Calculated properties

non-crystalline InGaZnO4, Ga atom (bonded to 4 O; 2.60 Å from the defect) at an O vacancy (charge 0; the missing O was bonded to 1 In, 1 Ga and 1 Zn; nearest metals Zn at 1.6 Å, Ga at 1.9 Å, In at 1.9 Å, Ga at 2.6 Å and Ga at 3.0 Å) | HSE06 on r2SCAN geometries (remark: such values missed their lab check; a learned potential made the glass; the sign means little, as η is near 1) | quadrupole coupling C_Q of ⁷¹Ga -17.6 MHz
CH2NH adsorbed on Si-terminated NiSi2(111) | r2SCAN+rVV10//rev-vdW-DF2 (remark: the same calculation in rev-vdW-DF2 missed its lab check) | adsorption energy (negative if bound) -1.57 eV | formation energy (against CH4(g), NH3(g) and H2(g)) 1.11 eV
clean (111) surface of Rh, reaction MoF6 → MoF5* + F* (dissociative adsorption), surface supercell of 0.99 nm² | r2SCAN+rVV10 (remark: not checked against measurements; r2SCAN+rVV10's magnetism here may be an artefact) | adsorption energy before reaction (negative if bound) -1.58 eV | reaction energy (from the separated reactants to the product) -1.29 eV | reaction energy (from the separated reactants to the product, at the best site found) -1.42 eV
C (Fd-3m, cubic), substitutional Pd, charge state -1, 3 unpaired electrons, free-carrier scattering neglected, defect concentration 1 × 10²⁰ cm⁻³ | HSE06 (partly with r2SCAN force constants) + T-matrix and Boltzmann transport (remark: the same calculation in r2SCAN missed its lab check on dopants that give free carriers; leaves out scattering by the defect's spin or reorientation; from a small supercell, whose images affect the defect strongly) | lattice thermal conductivity at 300 K (with only the defect's mass change) 582 W/(m K) | lattice thermal conductivity at 300 K (with only the defect's force-constant change) 948 W/(m K)
bare ruthenium(0001), reaction Ru(tmm)(CO)3 → C7H5O3Ru* + H* (by C-H scission; Ru(tmm)(CO)3 = tricarbonyl(trimethylenemethane)ruthenium) at a full inhibitor layer of 3-hexyne (bound by hexyne → C6H9* + ½ H2; 3.2 per nm²), surface cell area 1.57 nm², p = 10 Pa | transition-state theory on r2SCAN+rVV10 (remark: not checked against measurements; the inhibitors move aside, over an unknown barrier; with estimated vibrations) | Arrhenius activation energy of the reaction from the adsorbed state (250 °C) 1.76 eV | log10 of the prefactor of the reaction from the adsorbed state in s⁻¹ (250 °C) 12.5 | log10 of the rate constant of the reaction from the adsorbed state in s⁻¹ (250 °C) -4.5 | log10 of the reverse rate constant in s⁻¹ (250 °C) 4.2 | log10 of the reaction probability per collision (250 °C) -18.8
shorted FeCAP made of (111)-oriented Pca21 Hf0.5Zr0.5O2 and Ru(0001) electrodes, 6 cation planes thick, ordered alloy, hcp Ru strained to fit the film, abrupt single-domain model, polarization counted from cubic fluorite, with 1/2 O added and 1/2 H added for each outermost cation at its top interface | PBEsol on r2SCAN+rVV10 geometries (remark: not checked against measurements) | difference between the polarities in the two interfaces' mean electron barrier (polarized up minus down) 0.09 eV | energy difference between the polarities (polarized up minus down) -0.45 J/m²
bare RuAl(110), surface Al atom (bonded to 6 Ru and 3 Al, and to Cl of the adsorbate; level with the adsorbate-free surface's top heavy atom) beside reacted HCl (split into Cl (on Al and Ru) and H (on Ru)), coverage 1.00 per nm² | r2SCAN+rVV10 (remark: other products may be lower) | shortest bond length Al-Ru 2.54 Å | longest bond length Al-Ru 2.68 Å | shortest bond length Al-Al 2.90 Å | longest bond length Al-Al 2.97 Å | bond length Al-Cl (to the adsorbate) 2.42 Å
a-SiO2/a-InGaZnO4 stack, O atom (bonded to 1 Si at 1.67 Å and 2 In at 2.09 to 2.24 Å; 2.7 Å from the defect's centre; 0.3 Å into the amorphous SiO2 from the interface) at an O vacancy with added 2 F (charge 0; 1.3 Å into the amorphous InGaZnO4 from the interface) in a stack | r2SCAN ΔSCF on HSE06 geometries (remark: atoms' shifts narrowly missed their lab check; one small model of the interface) | core-level O 1s binding-energy shift (relative to the same atom without the defect) 0.38 eV